Computed values

reaction Ru(tmm)(CO)3* → Ru(tmm)(CO)2* + CO* on Al-terminated RuAl(100) precovered with 3.1 CH3CH(CH2)CH3 per nm², 1.61 nm² cell, tmm: trimethylenemethane / rev-vdW-DF2 (remark: this method missed its lab check on clean surfaces' barriers) / activation energy from the adsorbed reactant: 0.40 eV / change in transition-state energy from the clean surface, with both energies relative to the gas: 0.58 eV
Σ3 (111)[1-10] symmetric tilt grain-boundary diffusion of the substitutional S–vacancy pair, vacancy on Ir sites, in CsCl-type IrAl / DFT (r2SCAN) (remark: not checked against measurements) / segregation energy referenced to the identical defect in bulk IrAl (negative values favor segregation): -1.74 eV
a-InZnO (In:Zn = 1:2), Zn atom (bonded to 4 O; 3.93 Å from the defect) at an O vacancy with two H 4.1 and 4.2 Å away (charge 0; as two H on metals; the missing O was bonded to 4 In; the metals nearest to the vacant site are In at 2.3 Å, In at 2.6 Å, In at 2.6 Å, In at 2.8 Å and Zn at 3.0 Å) / DFT (r2SCAN) (remark: not checked against measurements; a learned potential made the glass; with the core hole its sign may differ) / initial-state Zn 1s core-level binding energy shift relative to the Zn average in the defect-free film: -0.13 eV / initial-state chemical shift of the Zn 1s XPS binding energy from the same atom's defect-free value: -0.32 eV
one extra Sc atom in organosilicate glass (SiCOH) with a 1:1 methyl:Si ratio, charge +1, Fermi level at the gap centre, ⟨lowest-energy site⟩ averaged over the simulation cells / HSE06 on r2SCAN geometries (remark: not checked against measurements; the glass is a bond-switching model) / solution energy relative to a free Sc atom: -3.94 eV
gas-phase dissociation TiH(iPr)3 → Ti(iPr)3 + H / B2GP-PLYP-D3(BJ)//ωB97X-D3(BJ) (remark: not checked against measurements) / D_0: 2.96 eV
a-GaZnO (Ga:Zn = 1:1), Ga atom (neighbours O at 1.82, 1.86 and 1.95 Å; H at 1.59 Å; nearest metal Zn at 2.95 Å; 1.59 Å from the defect) at an O vacancy holding one H (charge -1; as H on metal; the missing O was bonded to 2 Ga and 1 Zn; nearest metals Ga at 1.9 Å, Zn at 2.1 Å, Ga at 2.6 Å, Zn at 3.0 Å and Zn at 3.1 Å) / DFT (r2SCAN) (remark: such values missed their lab check; a learned potential made the glass; metals trap two of the electrons) / ⁷¹Ga quadrupolar coupling constant C_Q: 19.7 MHz / quadrupolar asymmetry parameter ηQ: 0.62
Mo (Im-3m), Mn-Mn pair (Mn on Mo's site), 108-site supercell, 3.11 Å apart, on lattice sites 3.15 Å apart, sharing 4 host neighbours, parallel moments / RPBE on rescaled r2SCAN geometries (remark: the same calculation in r2SCAN missed its lab check on indium's pairs in Cu and Ag; the functionals find different magnetic states) / binding energy of the complex (positive if association is favoured): -0.023 eV
amorphous In-Ga-Zn oxide (In:Ga:Zn = 3:2:1), O atom (bonded to 1 In and 3 Zn; 3.23 Å from the defect) at an O vacancy with one H 6.8 Å away (charge +1; as H on metal; the missing O was bonded to 2 In, 1 Ga and 1 Zn; the metals nearest to the vacant site are Zn at 1.9 Å, In at 1.9 Å, Ga at 2.3 Å, In at 2.5 Å and In at 3.4 Å) / LAK on r2SCAN geometries (remark: such values missed their lab check; a learned potential made the glass; includes a lasting rearrangement of the glass) / ¹⁷O quadrupolar coupling constant C_Q: -2.70 MHz
H at an interstitial site in amorphous In-Sn-Zn oxide (In:Sn:Zn = 3:1:2 at. ratio), sample #5 (145 atoms), Fermi level at the CBM, relative to ½H2 / HSE06 (relaxed in HSE06) (remark: a learned potential made the glass; not checked against measurements) / minimum formation energy among the sites for charge +1: -1.47 eV / energy of formation at the most favourable site (charge -1, only the hydride included at -1): 1.15 eV
cubic ordered AlSb0.75As0.25 (P-43m), N(i) center, atomically ordered alloy / DD-RSH-CAM (remark: a lower state may be missing; a further charge may be stable; this method missed its lab check) / max. stable charge state q: 1 e / minimum stable charge state: -3 e
near-interface O vacancy with added NH, for a-Al2O3 on a-In3GaZn2O8, 0.4 Å into the a-In3GaZn2O8 from interface 1 / TASK (remark: one site in one model; a metastable level in HSE06; the glass itself may hold the carrier; the passivant doesn't stay bonded at the defect; includes a wider rearrangement of the stack; an unsure charge correction; its depth differs with its charge; the same calculation in HSE06 missed its lab check) / trap energy ET − EV for the +6/+5 transition, with respect to the a-In3GaZn2O8 valence band: 0.40 eV / trap energy ET − EV for the +5/+4 transition, with respect to the a-In3GaZn2O8 valence band: 0.06 eV
SiH2I2* → SiH2I* + I* on Si-terminated IrSi(011) (b < a < c) with 19.1 Ir nm⁻² preadsorbed, 1.57 nm² of surface per periodic cell / RPBE//rev-vdW-DF2 (remark: it may split as it lands; the surface itself rearranges; the saddle is mainly another motion than the bond's breaking) / activation energy from the adsorbed reactant: 0.34 eV
amorphous 3:1:2 indium-gallium-zinc oxide, In atom (bonded to 6 O; 2.64 Å from the defect) at interstitial H (charge +1; as a hydroxyl; nearest metals In at 2.5 Å, Ga at 2.5 Å, In at 2.6 Å, In at 2.7 Å and Zn at 2.8 Å) / DFT (r2SCAN) (remark: not checked against measurements; a learned potential made the glass; without the cell's charged background, about 0.2 eV higher per unit of positive charge; with the core hole its sign may differ) / initial-state In 1s core-level binding energy shift relative to the In average in the defect-free film: 0.04 eV / initial-state chemical shift of the In 1s XPS binding energy from the same atom's defect-free value: 0.03 eV
non-crystalline Ta2O5 carrying 4.7 OH per nm² of surface, surface Ta atom (bonded to 5 O, and to Br of the adsorbate; 1.9 Å below the adsorbate-free surface's top heavy atom) beside reacted HBr (split into Br (on Ta) and H (on O)), coverage = 0.79/nm2 / r2SCAN+rVV10 (remark: one small patch, and a learned potential made the glass; the surface is metastable, as it has a lower form; other products may be lower) / d_min(Ta–O): 1.90 angstrom / maximum Ta–O bond length: 2.09 angstrom / length of the Ta-Br bond to the adsorbed species: 2.70 angstrom
a-InZnO (In:Zn = 1:3), random atom, defectless / LAK ΔSCF on r2SCAN geometries (remark: not checked against measurements; a learned potential made the glass) / mean O 1s core-level binding-energy shift over 56 sites (relative to the O mean in the defect-free film): 0.06 eV / ΔBE(O 1s) relative to the O mean in the defect-free film (min of 56 sites): -0.66 eV / highest O 1s core-level shift among 56 sites, relative to the mean O 1s binding energy of the defect-free film: 0.62 eV / 1σ scatter in ΔEB(O 1s) over 56 sites: 0.29 eV / mean O 1s binding-energy shift of the 13 sites coordinated by 2 In and 2 Zn, referenced to the mean for O in the defect-free film: 0.08 eV / mean O 1s binding-energy shift of the 4 sites coordinated by 3 In and 1 Zn, referenced to the mean for O in the defect-free film: 0.12 eV
a-InGaO (In:Ga = 1:2), O atom (neighbours Ga at 1.83 Å (which has 4 O), Ga at 1.84 Å (4 O), In at 2.46 Å (6 O); 2.91 Å from the defect) at an O vacancy (charge +1; the missing O was bonded to 3 Ga; nearest metals Ga at 1.6 Å, Ga at 1.8 Å, Ga at 2.1 Å, In at 3.1 Å and Ga at 3.6 Å) / DFT (r2SCAN) (remark: a learned potential made the glass; it may ionize in a larger cell; this form is never the stable one in HSE06) / spin-up minus spin-down s-electron count in the atomic PAW sphere: 0.007 electrons / l = 1 projected spin population in the atom's PAW augmentation sphere: 0.052 electrons
cubic zirconium carbide (Fm-3m), Ge(C) center, Δμi ≤ 0 and vacancy E_f ≥ 0 as the only bounds on the rich limits, no limits from other compounds / PBEsol on r2SCAN geometries (remark: not checked against measurements) / solution energy of Ge under Zr-rich conditions, relative to bulk Ge: 1.53 eV / solution energy of Ge under C-rich conditions, relative to bulk Ge: 2.50 eV
Zr(cyclo[CCHCHCHCH]) adsorbed on Al-terminated D023-ZrAl3(110) / rev-vdW-DF2 / Bader charge on the adsorbate (net): -0.08 e / ΔWF on adsorption, 1.47 nm² per adsorbate: -0.16 eV / highest adsorbate normal-mode frequency (harmonic approximation): 3132 cm^-1
cubic platinum dialuminide (Fm-3m), freestanding 1.08-nm-thick (100)-oriented thin film, 7-atomic-layer slab with two Al-terminated surfaces / DFT (r2SCAN) (remark: this method missed its lab check on elements' work functions) / WF: 3.97 eV
a-GaZnO (Ga:Zn = 1:2), Zn atom (bonded to 4 O at 1.91 to 2.08 Å), sample 5, generated by quenching, no defect introduced / r2SCAN with semicore states (remark: such values missed their lab check; a learned potential made the glass) / C_Q (e²qQ/h) of ⁶⁷Zn: 21.6 MHz
hexagonal lanthanum oxide (P-3m1), (Al(La) + N(O)) complex, charge +2, at a 4-fold site of O, C1 symmetry, local vibrational mode: the 5th highest of 5, shared by the defect's Al and N / DFT (r2SCAN) / kinetic energy distribution (KED) fraction for the N atom in the defect: 0.56 / kinetic energy distribution (KED) fraction for the Al atom in the defect: 0.22 / mode kinetic energy fraction on O at 1.78 Å from the defect Al atom (higher value of 2 such neighbors): 0.09 / fraction of the mode's kinetic energy on one O atom 1.38 Å from the defect N atom: 0.04 / fraction of the mode's kinetic energy on an O atom 1.78 Å from the defect's Al (smaller fraction of 2 such atoms): 0.02 / polar angle θ of the displacement relative to c (defect N): 74 °
Si(111), with one CH3 on each top Si atom, etch step (*Si)3Si(CH3) + HCl(g) → (*Si)3SiCl + CH4(g) (HCl replacing CH3), 1.15 nm² cell / HSE06-D3(BJ)//r2SCAN+rVV10 (remark: r2SCAN+rVV10 missed its lab check on barriers; a lower path may exist) / energy barrier from the adsorbed reactants to the transition state: 2.19 eV / E(TS) − E(separated reactants): 2.04 eV / reverse barrier from the adsorbed products: 3.42 eV / effective barrier (largest energy rise from an earlier to a later state along the pathway, including desorption): 2.19 eV
F occupying the oxygen site in amorphous 1:3:2 In-Ga-Zn oxide, O site, originally CN = 3 with r(O–Ga) = 1.85, 1.87, 1.89 Å, EC − EF = 0, w.r.t. ½F2 and ½O2 / DFT (r2SCAN) (remark: a learned potential made the glass; not checked against measurements; one site in one model) / E^f (q = +1): 0.50 eV
F-43m SiGe host with vanadium incorporated at 1.56% of the silicon lattice positions (3.7×10²⁰ cm⁻³), ordered alloy, periodically repeated neutral dopants, lattice constants fixed at the undoped r2SCAN values / DFT (r2SCAN) (remark: not checked against measurements) / mean stress-free linear lattice strain: 0.076 % / linear lattice dilation per unit dopant density: 2.07 Å3 / calculated strain-only band gap change ΔEg on doping: 0.004 eV